Computed values

## molybdite (molybdenum trioxide)
r²SCANh results
remark: the highest of several in any direction
LO(Γ) frequency: 1089 cm-1

## CrSc₃O₆ in R3̄
RPBE results
remark: the highest of several in any direction
LO(Γ) frequency: 677 cm-1

## bismuthinite (Bi2S3) in Pnma
r²SCAN+D3 results
remark: the highest of several in any direction
LO(Γ) frequency: 306 cm-1

## Ag₂MoO₄ (silver molybdate) in Fd3̄m
hybrid DFT (HSE06) results
remark: the highest of several
LO(Γ) frequency: 898 cm-1

## HoPO₄ (holmium phosphate) in I4₁/amd
B3LYP results
remark: the highest of several in any direction
LO(Γ) frequency: 1180 cm-1

## chalcopyrite copper gallium sulfide in I4̄2d
r²SCAN+D3 results
remark: the highest of several in any direction
LO(Γ) frequency: 397 cm-1

## wurtzite CdS in P63mc
PBE0 results
remark: the highest of several in any direction
LO(Γ) frequency: 299 cm-1
measured: zone-centre LO phonon 305 cm⁻¹

## magnesium aluminate spinel
RPBE results
remark: the highest of several
LO(Γ) frequency: 800 cm-1

## NdVO4 in I41/amd
HSEsol results
remark: the highest of several in any direction
LO(Γ) frequency: 994 cm-1

## BaMnO₃ (barium manganite) in P6₃mc
BLYP results
remark: the highest of several in any direction
LO(Γ) frequency: 632 cm-1

## pyrophanite (manganese titanate) in R3̄
HSE06+D3 results
remark: D3 may have made this false; the highest of several in any direction
LO(Γ) frequency: 780 cm-1

## CuCrO₂ (cuprous chromite) in R3̄m
BLYP results
remark: the highest of several in any direction
LO(Γ) frequency: 674 cm-1

## wurtzite zinc oxide in P6₃mc
DFT (r2SCAN) results
remark: the highest of several in any direction
LO(Γ) frequency: 567 cm-1
measured: zone-centre LO phonon 17.4 THz

## bromellite (beryllium oxide)
PBE0 results
remark: the highest of several in any direction
LO(Γ) frequency: 1120 cm-1
measured: zone-centre LO phonon 1070 cm⁻¹ (infrared Lorentz oscillator parameter)

## rock-salt EuTe in Fm-3m
RPBE results
remark: the same as its TO mode, since it is a metal in this method
LO(Γ) frequency: 97.7 cm-1
measured: EuTe (phase not stated): zone-centre LO phonon 145 cm⁻¹ (1.8 K, resonant Raman scattering)

## TbPO₄ (terbium phosphate) in I4₁/amd
revPBE results
remark: the highest of several in any direction
LO(Γ) frequency: 1118 cm-1

## CdSiP₂ (cadmium silicon phosphide) in I4̄2d
r²SCAN+rVV10 results
remark: the highest of several in any direction
LO(Γ) frequency: 508 cm-1

## scheelite-type lead molybdate
r²SCANh results
remark: the highest of several in any direction
LO(Γ) frequency: 913 cm-1

## ilmenite-type cobalt titanate
HSE06+D3 results
remark: D3 may have made this false; the highest of several in any direction
LO(Γ) frequency: 790 cm-1

## trigonal lithium hexafluorozirconate
r²SCANh results
remark: the highest of several in any direction
LO(Γ) frequency: 641 cm-1

## kyawthuite (bismuth antimonate) in C2/c
BLYP results
remark: the highest of several in any direction
LO(Γ) frequency: 654 cm-1

## ilmenite nickel titanate
PBEsol+U, on the crystal relaxed again in that results
remark: the highest of several in any direction
LO(Γ) frequency: 760 cm-1

## trippkeite copper(II) metaarsenite
r²SCAN+D3 results
remark: the highest of several in any direction; with HSE06's ε∞
LO(Γ) frequency: 781 cm-1

## Ag₂WO₄ (silver tungstate) in Pnn2
r²SCAN+rVV10 results
remark: the highest of several in any direction
LO(Γ) frequency: 895 cm-1